| Formula | Space group | System | Method | net unpaired spin inside the atomic Voronoi polyhedron [electrons] |
|---|---|---|---|---|
| Si | - | C_Si–Sb_Si center, charge 0, spin 1/2, about C3v symmetry, nucleus: Si with 3 Si at 2.34 Å and 1 Sb at 2.57 Å, 4.32 Å from the atom with the most spin, mean of 3 alike | PBEsol on HSE06 geometries | 0.045 |
| alpha-quartz SiO2 | No. 154 | Al_Si–N_O center, charge +1, spin 1/2, about C1 symmetry, nucleus: Si with 4 O at 1.59 to 1.65 Å, 4.19 Å from the atom with the most spin | DD-PBE0 on HSE06 geometries | 0.001 |
| 4H-SiC | - | F_C–Va_C center, 4H polytype, charge +2, spin 1/2, on the quasi-cubic site of C and the quasi-cubic site of C, about C1 symmetry, nucleus: C with 4 Si at 1.87 to 2.04 Å, 3.4 Å from the atom with the most spin, mean of 2 alike | r2SCAN on HSE06 geometries | 0.046 |
| monoclinic HfO2 | P21/c | Mo on Hf's site, charge 0, spin 1, about C1 symmetry, nucleus: Hf with 7 O at 2.04 to 2.25 Å, 3.41 Å from the atom with the most spin | r2SCAN on HSE06 geometries | 0.005 |